Calculations on the (100) face of orthorhombic MoSi2Ti (space group Imm2, No. 44) (6.2 Å slab) with LDA yield a density of states within about 0.2 eV of the Fermi energy of 0.639 states/eV per atom. Calculations on the (010) face of orthorhombic CHf2N2Ti (space group Imm2, No. 44) (11.3 Å slab) with r2SCAN yield a density of states within about 0.2 eV of the Fermi energy of 0.348 states/eV per atom. With PBEsol, we obtain for the (100) face of tetragonal NbO4Ti (space group I-4m2, No. 119) (7.8 Å slab) a density of states within about 0.2 eV of the Fermi energy of 0.187 states/eV per atom. With LDA, we obtain for the (11-20) face of trigonal ordered Ba0.5Sr0.5Ga1.5Al0.5 (space group P3m1, No. 156) (8.8 Å slab) a density of states within about 0.2 eV of the Fermi energy of 0.793 states/eV per atom. Calculations on orthorhombic ordered Ta0.5Nb0.5As0.5P0.5 (space group Imm2, No. 44) with PBE yield a density of states within about 0.2 eV of the Fermi energy of 0.170 states/eV per atom and an average electron speed at the Fermi level of 3.361 10⁵ m/s. Calculations on the (11-20) face of hexagonal HfMoN2 (space group P-6m2, No. 187) (7.3 Å slab) with PBE yield a density of states within about 0.2 eV of the Fermi energy of 0.339 states/eV per atom. Calculations on the (11-20) face of theta-tantalum nitride (space group P-6m2, No. 187) (5.9 Å slab) with PW91 yield a density of states within about 0.2 eV of the Fermi energy of 0.563 states/eV per atom. Calculations on an atomically thin sheet of rhombohedral NbSSe (space group R3m, No. 160) (thickness of 4 layers) with vdW-DF-cx yield a density of states within about 0.2 eV of the Fermi energy of 0.911 states/eV per atom. Calculations on fluorite-type AuGa2 with r2SCAN yield a density of states within about 0.2 eV of the Fermi energy of 0.309 states/eV per atom and an average electron speed at the Fermi level of 11.71 10⁵ m/s. With PBE, we obtain for orthorhombic Co3Cu2 (space group Immm, No. 71) a density of states within about 0.2 eV of the Fermi energy of 1.058 states/eV per atom, a spin polarisation near the Fermi level of -69.30 % and a maximum site-projected spin moment of 1.636 μ_B. With r2SCAN, we obtain for the (110) face of cubic titanium hydride (13.9 Å slab) a density of states within about 0.2 eV of the Fermi energy of 0.507 states/eV per atom. Calculations on the (001) face of monoclinic In2Ni3Sb2 (space group C2/m, No. 12) (9.9 Å slab) with PBEsol yield a density of states within about 0.2 eV of the Fermi energy of 0.452 states/eV per atom. With PBEsol, we obtain for the (001) surface of NiB (space group Cmcm) (8.9 Å film) a density of states within about 0.2 eV of the Fermi energy of 0.287 states/eV per atom. With PBE, we obtain for the (11-20) face of CSnTi2 MAX phase (space group P63/mmc, No. 194) (7.9 Å slab) a density of states within about 0.2 eV of the Fermi energy of 0.584 states/eV per atom. Calculations on a (111) film of Be2B (about 11 Å thick, with Mn for the outermost Be) with PBE yield a density of states within about 0.2 eV of the Fermi energy of 0.543 states/eV per atom, a spin polarisation near the Fermi level of -50.55 % and a maximum site-projected spin moment of 2.862 μ_B. Calculations on a thin film exposing the (11-20) face of AuPd (~7 Å thick ({110} of the parent cubic lattice), outermost Pd replaced by Pt) with r2SCAN yield a density of states within about 0.2 eV of the Fermi energy of 0.816 states/eV per atom.